First-principles data

compound & space group & system & theory & remark & result \\
\hline
In7P2As5 & #160 & V_As⁰ (site 2 of 5), 42-atom host supercell & HSE06+D4 & - & computed gap between filled and empty levels 0.000 eV; largest spin moment on one atom 0.059 μB \\
TaAsBr & - & V_Br⁰ in a sheet, 36-atom host supercell & DFT-PBE & - & computed gap between filled and empty levels 0.000 eV \\
2H-tungsten diselenide & - & Se_i⁰, 24-atom supercell at +2.4% (0001) epitaxial strain & PBE+D3(BJ) & doubtful: the moment doesn't fit the electron count, so bands are partly filled on this k-mesh & computed gap between filled and empty levels 0.000 eV \\
lithium hydroxide & #129 & Pd_Li, doped at 1 in 8, biaxially strained by -1% in the (001) plane & SCAN & - & computed gap between filled and empty levels 1.077 eV \\
ordered Sn0.5Ge0.25Si0.25 & #156 & - & r2SCAN+D3(BJ) & - & computed gap between filled and empty levels 0.000 eV \\
GaAl5P6 & #21 & Al_P⁰ (next to 3 Al and 1 Ga), 24-atom host supercell & PW91 & doubtful: the moment doesn't fit the electron count, so bands are partly filled on this k-mesh & computed gap between filled and empty levels 0.000 eV \\
CuCrS2 & R3m & Mn substituting for Cr, 1 in 7 & DFT (LDA) & - & computed gap between filled and empty levels 0.000 eV \\
Ga2PAs & P3m1 & neutral As interstitial, 36-atom cell & HSE03 & doubtful: the step to a band edge, which was taken from another method's bands, may not hold here & computed gap between filled and empty levels 0.117 eV \\
Sn3Ge3N8 & R-3m & neutral N interstitial, 28-atom cell & DFT-PBEsol & doubtful: the moment doesn't fit the electron count, so bands are partly filled on this k-mesh & computed gap between filled and empty levels 0.000 eV \\
Ti3Si3N8 & #174 & Sb_Ti, 1 out of 6 & PBE0 & - & computed gap between filled and empty levels 0.000 eV \\
Ge2STe & Pm & Sb substituting for Ge (2-fold site), under +0.8% of biaxial strain in the (001) plane (on the ordered crystal's own axes), 1 in 16 & DFT (r2SCAN) & - & computed gap between filled and empty levels 0.000 eV \\
beta-Ag8SnSe6 & - & Cd_Ag (site 3 of 5), 1 out of 16 & DFT-PBE & - & computed gap between filled and empty levels 0.000 eV \\
ordered Si0.5Ge0.4375Sn0.0625 & #8 & Sn_Si⁰ (site 5 of 8), 48-atom host supercell & GFN1-xTB (tight binding) & - & computed gap between filled and empty levels 0.000 eV \\
ordered Si0.5Ge0.5 & #164 & Si_Ge⁰, 36-atom host supercell & DFT-PBE & - & computed gap between filled and empty levels 0.078 eV \\
VOCl & Pmmn & neutral V vacancy, under +1.5% of biaxial strain in the (001) plane, 24-atom cell & r2SCAN+D3(BJ)-ATM & - & computed gap between filled and empty levels 0.140 eV \\
CuPt-ordered In0.5Ga0.5As & - & - & AM05 & - & computed gap between filled and empty levels 0.000 eV \\
ordered GaTe0.5Se0.5 & #186 & P_Se, 1 out of 8 & PBE+D3(BJ) & doubtful: the moment doesn't fit the electron count, so bands are partly filled on this k-mesh & computed gap between filled and empty levels 0.000 eV \\
Ru4Ge3C & #146 & V_Ru⁰ (site 2 of 2), 32-atom host supercell & DFT (r2SCAN) & - & computed gap between filled and empty levels 0.000 eV \\
Ge7Si5 & #156 & - & GFN1-xTB (tight binding) & - & computed gap between filled and empty levels 0.104 eV \\
titanium trisulfide & #11 & - & DFT (LDA) & - & computed gap between filled and empty levels 0.149 eV \\
Na2Sr2CS & #174 & Br_S (site 2 of 3), 1 out of 6 & hybrid DFT (HSE06) & - & computed gap between filled and empty levels 0.000 eV \\
CsK5Cl6 & #12 & Te_Cl (next to 6 K), x_Te = 8.33% & mBJ & - & computed gap between filled and empty levels 2.079 eV \\
ordered In0.6Al0.4As & #8 & Pb_In (site 2 of 2), 1 out of 9 & PBE+D3 & - & computed gap between filled and empty levels 0.000 eV \\
Cd3Zn3S5Te & #156 & Zn_Cd⁰ (site 3 of 3), 36-atom host supercell & DFT-PBE & - & computed gap between filled and empty levels 0.154 eV \\
InGe2BiSe5 & #156 & Sb_Ge (site 2 of 2), x_Sb = 25% & rev-vdW-DF2 & - & computed gap between filled and empty levels 0.000 eV \\
GeSi5 & #10 & Al_Si (site 3 of 5), 1 out of 20 & GFN1-xTB (tight binding) & - & computed gap between filled and empty levels 0.000 eV \\
Cu4In3AlO8 & #10 & Zn_Cu (site 2 of 2), x_Zn = 25% & DFT (r2SCAN) & - & computed gap between filled and empty levels 0.000 eV \\
Al5N2PAs2 & #160 & - & DFT-PBE & - & computed gap between filled and empty levels 0.000 eV \\
CdHgSTe & #160 & - & DFT-PBEsol & - & computed gap between filled and empty levels 0.000 eV; computed widest gap near the Fermi level 0.243 eV \\
GeBiSbTe4 & R3m & neutral Ge interstitial, 28-atom cell & rVV10 & - & computed gap between filled and empty levels 0.000 eV \\
Na2Pt & Cmcm & Au substituting for Pt, under +1.5% of biaxial strain in the (10-10) plane, 1 in 8 & optB88-vdW & - & computed gap between filled and empty levels 0.000 eV \\
K4Ta2Sb2O11N & #6 & two widely spaced dopants & B3LYP & - & computed gap between filled and empty levels 2.083 eV; net spin moment of the cell 2 μB; largest spin moment on one atom 0.641 μB \\